| Compound | Space group | Case | Theory | Remark | Result | experimental value |
|---|---|---|---|---|---|---|
| bixbyite In2O3 | Ia-3 | Mg on In's site next to a vacancy of In, on the In site with 6 O neighbours at a mean 2.18 Å and the In site with 6 O neighbours at a mean 2.19 Å, net spin 2 μB at charge 0 and 1 μB at charge -1 | HISS | this method missed its lab check | (0/-) defect level above the top of the valence band 1.99 eV; (0/-) defect level below the bottom of the conduction band 1.56 eV | - |
| rutile F2Mg | - | point defect W(i) | DD-RSH-CAM | a lower state may be missing; spin-orbit coupling matters here, and is left out; less sure for a partly filled d or f shell; an unsure finite-size correction; the carriers may be the host's own; a charge may not be stable; the host's gap may be too wide; this method missed its lab check | (6+/5+) defect level above the top of the valence band 2.68 eV; (6+/5+) defect level below the bottom of the conduction band 11.53 eV | - |
| CdTe | - | point defect Cr(Cd) | HSE06 | spin-orbit coupling matters here, and is left out; less sure for a partly filled d or f shell; this method missed its lab check | (0/-) defect level above the top of the valence band 1.29 eV; (0/-) defect level below the bottom of the conduction band 0.29 eV | CdTe (F-43m): defect level above the valence band = 1.3 eV (for Cr, single acceptor (0/-)) |
| cubic Y2O3 | Ia-3 | Co on Y's site, in its lowest form at each charge | DD-r2SCAN | its two charges lie on unlike sites or axes; not checked against measurements | (-/2-) defect level above the top of the valence band 6.12 eV; ∂(ε(-1/-2) − E_VBM)/∂P 59 meV/GPa; pressure dependence of the (-1/-2) level depth below EC, d(EC − ET)/dP -30 meV/GPa | - |
| monoclinic ZrO2 | P21/c | Bi on Zr's site, net spin 1 μB at charge 0 and 0 μB at charge -1 | HSE06 | one charge is never the lowest (negative U) | (0/-) defect level above the top of the valence band 1.85 eV; (0/-) defect level below the bottom of the conduction band 3.44 eV | - |
| Nb substituting for In in free-standing monolayer InSe | - | - | r2SCAN+rVV10 + spin-orbit coupling | such values missed their lab check | (0/-) defect level above the top of the valence band 2.23 eV; (0/-) defect level below the bottom of the conduction band -0.19 eV; absolute (0/-1) transition level (vacuum level = 0) -4.01 eV | - |
| cubic diamond (C) | - | point defect N(C), N↑ − N↓ equivalent to 0 μB at q = +1 and 1 μB at q = 0 | r2SCAN | this method missed its lab check | (+/0) defect level above the top of the valence band 2.81 eV; (+/0) defect level below the bottom of the conduction band 1.55 eV | C (diamond, Fd-3m): defect level below the conduction band = 1.7 eV (for N, donor) |
| low quartz (O2Si) | - | Ge(Si)-O(i) complex, lowest formation energy configuration for each q | HSE06 | not checked against measurements | (0/-) defect level above the top of the valence band 3.88 eV; ∂(ε(0/-1) − E_VBM)/∂P -21 meV/GPa; pressure dependence of the (0/-1) level depth below EC, d(EC − ET)/dP 126 meV/GPa | - |
| A-type La2O3 | - | point defect Sc(La), N↑ − N↓ equivalent to 0 μB at q = 0 and 1 μB at q = -1 | HISS | the host itself traps this carrier about as well; this method missed its lab check | (0/-) defect level above the top of the valence band 5.55 eV; (0/-) defect level below the bottom of the conduction band 0.34 eV | - |
| ordered GeSe0.75S0.25 | P-1 | point defect Si(S), alloy with ordered site occupancies | HSE06 | - | (0/2-) defect level above the top of the valence band 0.60 eV; (0/2-) defect level below the bottom of the conduction band 0.86 eV | - |
| Mg3CdTe4 | P-43m | interstitial Co, an ordered alloy | DD-RSH-CAM | a lower state may be missing; spin-orbit coupling matters here, and is left out; less sure for a partly filled d or f shell; this method missed its lab check | (2+/+) defect level above the top of the valence band 2.00 eV; (2+/+) defect level below the bottom of the conduction band 1.35 eV | - |
| an extra Mo atom in amorphous sp²-bonded BN | - | mean over cells' lowest sites | HSE06 on r2SCAN geometries | not checked against measurements; the glass is a bond-switching model | (2+/+) defect level above the top of the valence band 1.32 eV; (+/0) defect level above the top of the valence band 2.04 eV | - |
| 2H-MoSe2 | P63/mmc | Au on Mo's site | G0W0@r2SCAN + r2SCAN+rVV10 relaxation energies | spin-orbit coupling matters here, and is left out; less sure for a partly filled d or f shell; not converged with the cell's size; not checked against measurements | (+/0) defect level above the top of the valence band 0.16 eV | - |
| alpha-O2Te | P41212 | point defect P(O) | r2SCAN with HSE06 band edges | the host's gap may be too narrow; the carriers probably lie mostly on the host's atoms; this method missed its lab check | (3+/+) defect level above the top of the valence band 2.01 eV; (3+/+) defect level below the bottom of the conduction band 2.15 eV | - |
| ordered In0.25Al0.75P | P-43m | point defect Rh(Al), alloy with ordered site occupancies | HSE06 | less sure for a partly filled d or f shell; the host's gap may be too narrow | (+/0) defect level above the top of the valence band 0.65 eV; (+/0) defect level below the bottom of the conduction band 1.75 eV; (0/-) defect level above the top of the valence band 1.49 eV; (0/-) defect level below the bottom of the conduction band 0.92 eV; (-/2-) defect level above the top of the valence band 2.00 eV; (-/2-) defect level below the bottom of the conduction band 0.40 eV | - |
| ZrSiO4 | I41/amd | La on Zr's site next to interstitial H, in its lowest form at each charge | HSEsol | the pair may not be bound; not checked against measurements | (0/2-) defect level above the top of the valence band 5.04 eV; ∂(ε(0/-2) − E_VBM)/∂P 5 meV/GPa; pressure dependence of the (0/-2) level depth below EC, d(EC − ET)/dP 21 meV/GPa | - |
| rutile O2Sn | P42/mnm | N(O)-Zn(Sn) complex, lowest formation energy configuration for each q | DD-r2SCAN | not checked against measurements | (3+/2+) defect level above the top of the valence band 2.01 eV; ∂(ε(+3/+2) − E_VBM)/∂P -12 meV/GPa; pressure dependence of the (+3/+2) level depth below EC, d(EC − ET)/dP 66 meV/GPa | - |
| HfO2 | Pca21 | Mg on Hf's site next to Zr on Hf's site, in its lowest form at each charge | HSE06 | its two charges lie on unlike sites or axes; not checked against measurements | (0/2-) defect level above the top of the valence band 1.39 eV; ∂(ε(0/-2) − E_VBM)/∂P -1 meV/GPa; pressure dependence of the (0/-2) level depth below EC, d(EC − ET)/dP 9 meV/GPa | - |
| BiSbTe3 | P2/m | point defect Ta(Sb), alloy with ordered site occupancies | r2SCAN+rVV10 with HSE06 band edges | an unsure finite-size correction; spin-orbit coupling matters here, and is left out; less sure for a partly filled d or f shell; a charge may not be stable; this method missed its lab check | (2+/+) defect level above the top of the valence band 0.43 eV; (2+/+) defect level below the bottom of the conduction band 0.18 eV; (+/0) defect level above the top of the valence band 0.55 eV; (+/0) defect level below the bottom of the conduction band 0.06 eV | - |
| cubic Sc2O3 | Ia-3 | F on O's site next to F on O's site, in its lowest form at each charge | HSE06 | the pair may not be bound; not checked against measurements | (2+/0) defect level above the top of the valence band 5.02 eV; ∂(ε(+2/0) − E_VBM)/∂P 6 meV/GPa; pressure dependence of the (+2/0) level depth below EC, d(EC − ET)/dP 2 meV/GPa | - |
| tetragonal O3PbTi | - | point defect Mn(Pb) | DD-RSH-CAM | less sure for a partly filled d or f shell; a less sure level; this method missed its lab check | (+/0) defect level above the top of the valence band 1.32 eV; (+/0) defect level below the bottom of the conduction band 2.54 eV; (0/-) defect level above the top of the valence band 2.98 eV; (0/-) defect level below the bottom of the conduction band 0.88 eV | - |
| GaN | - | Al(Ga)-Vac(Ga) complex, N↑ − N↓ equivalent to 1 μB at q = -2 and 0 μB at q = -3 | HSE06 | - | (2-/3-) defect level above the top of the valence band 2.20 eV; (2-/3-) defect level below the bottom of the conduction band 1.01 eV | - |
| 4H-SiC | P63mc | Ga on Si's site next to Mg on Si's site, in its lowest form at each charge | DD-r2SCAN | the spin is unsure; not checked against measurements | (0/-) defect level above the top of the valence band 0.80 eV; ∂(ε(0/-1) − E_VBM)/∂P 1 meV/GPa; pressure dependence of the (0/-1) level depth below EC, d(EC − ET)/dP 2 meV/GPa | - |
| wurtzite AlN | P63mc | Sb on N's site, net spin 1 μB at charge +1 and 0 μB at charge 0 | DD-r2SCAN | - | (+/0) defect level above the top of the valence band 2.47 eV; (+/0) defect level below the bottom of the conduction band 4.18 eV | - |
| HfSiO4 | I41/amd | interstitial Co | r2SCAN with HSE06 band edges | a lower state may be missing; less sure for a partly filled d or f shell; the host's gap may be too narrow | (-/3-) defect level above the top of the valence band 6.36 eV; (-/3-) defect level below the bottom of the conduction band 0.88 eV | - |
| GaP | - | Tc substitutional on Ga, in its lowest form at each charge | HSE06 | not checked against measurements | (0/-) defect level above the top of the valence band 1.76 eV; ∂(ε(0/-1) − E_VBM)/∂P 0 meV/GPa; pressure dependence of the (0/-1) level depth below EC, d(EC − ET)/dP -20 meV/GPa | - |
| monoclinic Ga2O3 | - | Hf(Ga)-Zn(Ga) complex, lowest formation energy configuration for each q | DD-r2SCAN | its two charges lie on unlike sites or axes; not checked against measurements | (+/0) defect level above the top of the valence band 1.28 eV; ∂(ε(+1/0) − E_VBM)/∂P -1 meV/GPa; pressure dependence of the (+1/0) level depth below EC, d(EC − ET)/dP 46 meV/GPa | - |
| Ge | - | Bi(Ge)-P(Ge) complex, lowest formation energy configuration for each q | HSE06 | the pair may not be bound | (2+/0) defect level above the top of the valence band 0.25 eV; ∂(ε(+2/0) − E_VBM)/∂P -12 meV/GPa; pressure dependence of the (+2/0) level depth below EC, d(EC − ET)/dP 63 meV/GPa | - |
| 3R-MoS2 | - | point defect Gd(Mo) | HSE06 | a charge may not be stable; not checked against measurements; 4f levels left out | (2-/3-) defect level above the top of the valence band 1.12 eV; (2-/3-) defect level below the bottom of the conduction band 0.18 eV | - |
| h-BN | - | point defect Vac(N), N↑ − N↓ equivalent to 0 μB at q = +1 and 1 μB at q = 0 | r2SCAN | this method missed its lab check | (+/0) defect level above the top of the valence band 2.74 eV; (+/0) defect level below the bottom of the conduction band 2.04 eV | - |
| corundum (Al2O3) | - | point defect Pt(i), N↑ − N↓ equivalent to 1 μB at q = +1 and 0 μB at q = 0 | HISS | this method missed its lab check | (+/0) defect level above the top of the valence band 4.74 eV; (+/0) defect level below the bottom of the conduction band 4.70 eV | - |
| ordered In0.25Al0.75As | P-43m | point defect Te(As), alloy with ordered site occupancies | r2SCAN with HSE06 band edges + a hydrogenic model with r2SCAN's band mass | this method missed its lab check | (+/0) defect level above the top of the valence band 2.10 eV; (+/0) defect level below the bottom of the conduction band 0.05 eV | - |